Computed values

With HSE06, we obtain for TiSi15C16 (space group P3m1) a mean atomic volume of 10.4 A^3/atom.

With r2SCAN, we obtain for the (120) facet of SrLa$_{4}$Pb$_{2}$GeBi (space group C2/m) a work function of 3.22 eV.

Calculations on K$_{2}$TeS$_{2}$ (space group Cmc2$_{1}$) with r2SCAN+rVV10 yield a density ρ of 3.13 g cm⁻³, a signed distance to the hull of all other phases (positive above) of -27 meV atom⁻¹ and a cohesive energy E$_{c}$ of 3.08 eV per atom.

Calculations on Cu2MgZrO4 (space group C2/m) with r2SCAN yield a magnetic moment of 0.00 μB per atom.

Calculations on Sn$_{2}$Ca$_{6}$NH (space group Fm$\bar{3}$m) (temperature: 600, bands: hse06, carriers: holes, doping: 19) with strained cells' stresses (r2SCAN) yield a longitudinal modulus used as AMSET input of 100 GPa.

With r2SCAN, we obtain for pyrite-type zinc diselenide a magnetic moment of 0.00 μB per atom.

Calculations on the (212) facet of PtPdFe$_{2}$ (space group P4/mmm) with r2SCAN yield a γ$_{surf}$ of 2.03 J/m².

With r2SCAN, we obtain for RuMoB$_{4}$ (space group Pmma) a density ρ of 7.29 g cm⁻³, a cohesive energy E$_{c}$ of 6.49 eV per atom and a DOS at the Fermi level of 0.168 per eV per atom.

With r2SCAN+U, at 300 K with vibrations, we obtain for TiPt$_{2}$O$_{6}$ (space group P4$_{2}$/mnm) a r2SCAN+U volume at 300 K including vibrational effects of 10.84 A^3/atom.

Calculations on SnRb$_{2}$Te$_{3}$ (space group P$\bar{1}$) with HSE06 yield a mean atomic volume of 46.0 A^3/atom.

Calculations on Be$_{5}$Si$_{3}$ (space group Cmcm) (wavelength: 633, thickness: 10) with r2SCAN yield a smallest principal value of ħω_p of 2.68 eV, a ratio of the second-largest to the largest principal plasma energy of 0.85, a reflectance at 633 nm of 43 %, a negative of the ratio of the real to the imaginary part of the permittivity at 633 nm of 0.00, a L* of 72 and an a* value of 1.

With PBEsol, we obtain for Al$_{2}$Co$_{4}$FeSc (space group I4$_{1}$/amd) a calculated E$_{g}$ of 0.00 eV.

With r2SCAN, we obtain for Al$_{2}$Be$_{3}$Y$_{3}$Si (space group P$\bar{6}$2m) a density ρ of 3.70 g cm⁻³, a cohesive energy E$_{c}$ of 4.36 eV per atom and a DOS at the Fermi level of 0.598 per eV per atom.

Calculations on Zr$_{4}$Tm$_{10}$O$_{23}$ (space group Amm2) with r2SCAN0, of the electrons alone, at long wavelengths yield an optical refractive index of 1.812 and a birefringence magnitude of 0.047.

With r2SCAN+rVV10, we obtain for InAsS$_{4}$ (space group I$\bar{4}$) a ΔE$_{f}$ of -0.31 eV per atom.

Calculations on Al$_{3}$Zr$_{3}$N (space group Fd$\bar{3}$m) with a learned potential, on a structure that the potential relaxed and DFT didn't yield an equilibrium volume V$_{0}$ from ML force field relaxation only (no DFT relaxation) of 16.28 A^3/atom, a MLIP formation energy (MLIP-relaxed structure, no DFT relaxation) of -0.905 eV per atom and a machine-learned force field energy above the hull of competing phases (MLFF-optimised geometry, not optimised by DFT) of 36 meV atom⁻¹.